Computed values

compound; system; method; remark; Hf 4f core-level shift (CLS) referenced to the ideal bulk crystal [eV]; Hf 4f initial-state CLS vs. defect-free bulk [eV]; final-state term of the Hf 4f CLS (referenced to the defect-free bulk) [eV]
monoclinic HfO2; nearest-neighbor C(O)–H(i) pair, charge -1, on the O site with 4 Hf at 2.14 to 2.25 Å, atom: Hf with 6 O at 2.05 to 2.33 Å, 1 C at 2.17 Å and 1 H at 2.17 Å, 2.2 Å from the defect; r2SCAN ΔSCF; "such values missed their lab check, which had only other elements; the frozen core may make Hf's shifts 10 to 20% too large"; -0.86; -0.65; -0.21